Calculated properties

According to rev-vdW-DF2, PdSeS (space group Pca21, no. 29) has an a-axis lattice constant of 5.681 angstrom, a b lattice parameter of 7.392 angstrom, a unit cell dimension c of 5.773 angstrom, a density ρ of 5.957 g cm⁻³, a ⟨d_NN⟩ of 2.301 angstrom and a shortest S nearest-neighbour distance of 2.273 angstrom.
According to PBE, Si2CGe (space group P3m1, no. 156) has an a-axis lattice constant of 3.460 angstrom, a unit cell dimension c of 23.76 angstrom, a density ρ of 3.796 g cm⁻³, a ⟨d_NN⟩ of 2.068 angstrom, a shortest Si nearest-neighbour distance of 1.899 angstrom and a longest Si bond length in the first coordination shell of 2.372 angstrom.
At the PBEsol level, CdHgSSe (space group R3m) (+2.4% uniaxial strain along [0001]) shows an a-axis lattice constant of 4.204 angstrom, a unit cell dimension c of 21.21 angstrom, a density ρ of 6.508 g cm⁻³, a ⟨d_NN⟩ of 2.571 angstrom, a shortest S nearest-neighbour distance of 2.541 angstrom and a longest S bond length in the first coordination shell of 2.575 angstrom.
At the PBE level, ordered FeW0.5Mo0.5O4 (space group P2, no. 3) (under biaxial strain of -0.8% in the (010) plane) shows an a-axis lattice constant of 4.656 angstrom, a b lattice parameter of 5.763 angstrom, a unit cell dimension c of 4.939 angstrom, a density ρ of 6.508 g cm⁻³, a ⟨d_NN⟩ of 1.896 angstrom and a shortest O nearest-neighbour distance of 1.814 angstrom.